Calculated properties

r²SCAN+rVV10 run on AgBeGaTe3 (P212121, orthorhombic) finished: shear modulus μ = 19 GPa, modulus of elasticity in tension = 49 GPa
r2SCAN meta-GGA run on Fe3Co2B3 (I-42m) finished: density = 7.52 g/cm³, formation energy with respect to competing phases = 96 meV/atom, cohesive energy = 5.42 eV per atom, density of states at the Fermi level = 0.66 per eV per atom
r2SCAN meta-GGA run on Zn2GaTaN4 (Pmn21, orthorhombic) finished: density = 7.43 g/cm³, cohesive energy = 4.79 eV per atom
r2SCAN meta-GGA run on Ti9O17 (C2/m, monoclinic) finished: density = 3.95 g/cm³, formation energy with respect to competing phases = 34 meV/atom, cohesive energy = 6.75 eV per atom, density of states at the Fermi level = 0.13 per eV per atom
PBEsol against the same mixture relaxed again run on Zr9N11 (P2/m, monoclinic), compare: mixture finished: PBEsol decomposition energy ΔE_decomp (compound minus competing-phase mixture) = 94 meV/atom
learned potential, on a structure that it relaxed and DFT didn't run on Ba24LaO25 (R-3m, rhombohedral), (50-52) facet, slab: large finished: machine-learning force field (MLFF) adsorption energy ΔE_ads of H at a geometry relaxed only with the MLFF = -0.04 eV
r²SCAN+rVV10 run on Rb31Ga(BF4)2Br24Cl6 (R3m, rhombohedral) finished: shear modulus μ = 7 GPa, modulus of elasticity in tension = 19 GPa
r²SCAN+rVV10 run on K2PdSnS4 (I4/mcm) finished: cell volume per atom = 24.0 Å³ per atom
r2SCAN meta-GGA run on Ce2Gd4NiO12 (P-1, triclinic) finished: ΔH_f = -3.24 eV per atom
r2SCAN meta-GGA run on Y7InN7 (P4/mmm, tetragonal) finished: magnetic moment = 0.00 μB per atom
r2SCAN meta-GGA run on Sr3Mg8Rh4 (Fm-3m, cubic) finished: magnetic moment = 0.00 μB per atom
r²SCAN+rVV10 run on K4AgAsSe (R3m), neutral Ag vacancy, Ag-rich finished: defect formation energy = 0.85 eV